optB88-vdW//rev-vdW-DF2 run on the reaction SiH4* → SiH3* + H* on Ni-terminated δ-Ni2Si(100) (axes b < a < c) precovered with 2.9 PF3 per nm², 1.05 nm² cell (remark: not checked against measurements; the layer rearranges into a higher form than its reference, and a lower one may exist) finished: reaction energy (each species adsorbed separately) = -0.16 eV
HSE run on alpha-Al2O3, nearest-neighbor Cu_i–N_O pair, charge +1, spin 1/2, about C1 symmetry, nucleus: N with 4 Al at 1.88 to 2.00 Å and 1 Cu at 1.90 Å, part of the defect, 1.9 Å from the atom with the most spin finished: net p spin on the atom (in its PAW sphere) = 0.114 electrons
LDA on r²SCAN+rVV10 geometries run on a free-standing (100) film of 6 cation layers cut from body-centred tetragonal (P42/mnm) AlN, indexed on a 5.3 × 5.3 × 3.1 Å cell, 2×1 cell, with 3 H2O taken up on each face per 33 Å² cell (remark: the same calculation in r2SCAN+rVV10 missed its lab check) finished: surface energy (mean of both faces, relative to the crystal and free H2O at 0 K) = -2.11 J/m², energy change from the bare film (per H2O taken up, negative if favorable) = -2.646 eV
r²SCAN with semicore states run on amorphous GaZnO_x (Ga/Zn = 1/2), Zn atom (bonded to 4 O at 1.87 to 2.45 Å), pristine, quenched model 5 (remark: such values missed their lab check; a learned potential made the glass) finished: quadrupole coupling C_Q of ⁶⁷Zn = 49.8 MHz
DD-r²SCAN run on monoclinic ZrO2 in P2_1/c, nearest-neighbor Mg_Zr–Ge_Zr pair, ground-state configuration in each charge state (remark: not checked against measurements) finished: lowest principal value of the elastic dipole (positive if it expands the crystal) (charge -2, Fermi level at the valence band top) = -16.6 eV, middle principal value of the elastic dipole (positive if it expands the crystal) (charge -2, Fermi level at the valence band top) = -1.0 eV, highest principal value of the elastic dipole (positive if it expands the crystal) (charge -2, Fermi level at the valence band top) = 3.9 eV
RPBE run on AlSb in F-43m, in tension along [100], other stresses relaxed finished: true tensile stress (at 15% tensile strain) = 8.84 GPa, true tensile stress (at 17.5% tensile strain) = 10.2 GPa, true tensile stress (at 20% tensile strain) = 11.3 GPa, true tensile stress (at 22.5% tensile strain) = 12.3 GPa, true tensile stress (at 25% tensile strain) = 12.9 GPa, true tensile stress (at 27.5% tensile strain) = 13.3 GPa
LAK on r²SCAN geometries run on amorphous multicomponent oxide with In, Ga and Zn cations in a mole ratio of 5:1:3, O atom (bonded to 1 In and 2 Zn; to 1 In and 3 Zn without the defect; 3.22 Å from the defect) at an O vacancy with one H 3.8 Å away (charge -1; as H on metal; the missing O was bonded to 1 Ga and 2 Zn; the metals nearest to the vacant site are In at 1.6 Å, In at 1.8 Å, Zn at 1.9 Å, Zn at 3.5 Å and In at 3.6 Å) (remark: such values missed their lab check; a learned potential made the glass; it may ionize in a larger cell; metals trap two of the electrons, and in HSE06 such forms are almost never as stable as charge +1; the sign means little, as η is near 1) finished: quadrupole coupling C_Q of ¹⁷O = 4.17 MHz
r²SCAN on HSE06 geometries run on hafnium zirconium oxide (HfZrO4) in Pc, nearest-neighbor V_O–Si_Hf pair, polar orthorhombic phase, Hf and Zr in alternate (001) planes, charge -1, spin 1/2, on the O site with 2 Hf and 1 Zr at a mean 2.11 Å, about C1 symmetry, nucleus: Zr with 7 O at 2.09 to 2.29 Å, 3.12 Å from the atom with the most spin (remark: the isotropic part lacks core polarization; in a test radical the isotropic part was over 25% off the all-electron value) finished: axial ⁹¹Zr hyperfine coupling b (A∥ = a + 2b) = -3.99 MHz
LAK on r²SCAN geometries run on amorphous multicomponent oxide with In, Ga and Zn cations in a mole ratio of 3:1:1, Zn atom (bonded to 4 O at 1.96 to 2.16 Å), pristine, quenched model 7 (remark: such values missed their lab check; a learned potential made the glass) finished: quadrupole coupling C_Q of ⁶⁷Zn = 14.7 MHz
r²SCAN+rVV10 run on Re(0001) with 3.8 O/nm² on the terrace, etch step *ReO2 + *O → ReO3(g) (the Re is an adatom, and takes O from the terrace), simulation cell with a 1.05 nm² cross-section parallel to the surface (remark: not checked against measurements; the open-shell product is less sure) finished: reaction energy (to the separated products) = 5.42 eV, desorption energy of the gaseous product = 4.68 eV, desorption energy of the gaseous product (from its lowest adsorbed form found) = 4.92 eV
r²SCAN + one-dimensional multiphonon theory with HSE06 coupling run on diamond cubic Si in Fd-3m, Zn on Si's site next to interstitial C, net spin 1 μB at charge -1 and 0 μB at charge -2, in a metastable form at charge -1 (remark: the same atoms are lower as another defect; such values missed their lab check badly, and real capture can be far faster) finished: direct multiphonon capture cross-section at 300 K (electron capture at charge -1) = 2.2e-17 cm²
r²SCAN run on a-In-Hf-O (In:Hf = 5:1) containing an H_i defect, number of atoms: 155, sample index: 3 (remark: a learned potential made the glass; not checked against measurements; the RPA puts such levels lower in energy) finished: transition level below conduction band (+1/-1, between each charge's most stable site, counting only the hydride at -1) = -1.00 eV, transition level below conduction band (+1/-1, between each charge's most stable site) = -0.90 eV